DFT results

Compound  Symmetry  Case  Method  Remark  Result
orthorhombic BaSrCaFeO5  No. 44  -  PBEsol+SOC  doubtful: the k-mesh, or the interpolation on it, may be too coarse  magnetization M 0.31 Bohr magnetons per atom
tetragonal Hf2WSb  No. 123  -  TPSS  -  D(E) averaged from about 0.2 eV below to about 0.2 eV above EF 0.714 states/eV per atom; Fermi-surface average of vF 4.191 10⁵ m/s
rhombohedral Pb2CdSnS4  No. 160  lattice parameters set to Pb2CdSnSe4 values  BLYP  doubtful: this method may have relaxed the cell to another structure than the given one  calculated energy band gap 0.80 eV
CsKCa2As2  P4mm  on the lattice of CsKCa2P2  r²SCAN  -  average nearest-neighbor distance ⟨dNN⟩ 3.092 Å; average of the 4 shortest interatomic distances from the As site 2.930 Å
rhombohedral CaGeTe2  No. 166  -  PBEsol on HSE06 bands+SOC  -  electron mobility averaged over all directions at 300 K 96.61 cm² V⁻¹ s⁻¹; basal-plane electron mobility at 300 K 127.1 cm² V⁻¹ s⁻¹; c-axis electron mobility at 300 K 35.56 cm² V⁻¹ s⁻¹; direction-averaged hole drift mobility at 300 K 20.88 cm² V⁻¹ s⁻¹; hole mobility in the ab plane at 300 K 24.36 cm² V⁻¹ s⁻¹; μh along c at 300 K 13.92 cm² V⁻¹ s⁻¹
rhombohedral double perovskite Ba2BiSbO6  -  (0001) in-plane biaxial strain of -2%  r²SCAN  -  calculated smallest valence-to-conduction band gap at the same k-point 3.350 eV
In5AsSb4  R3m  -  r²SCAN  -  formation energy -0.26 eV/atom
monoclinic InBiSb2Se2Te4  No. 6  -  r2SCAN+D3(BJ)  doubtful: the gap is so narrow that the bands may be inverted  average electron effective mass 0.23 m_e
trigonal SnGe5  No. 156  at 6 GPa  LDA  without LO-TO splitting  top zone-centre optical mode 306 cm-1
tetragonal Sr2CoO2Cl2  No. 139  -  r²SCAN  -  magnetization M 0.39 Bohr magnetons per atom
cubic Cu7Al  No. 225  -  HSE06  -  formation energy -0.10 eV/atom
trigonal Mg3Zn3Se5Te  No. 156  -  PBEsol0+SOC  -  calculated smallest valence-to-conduction band gap at the same k-point 2.052 eV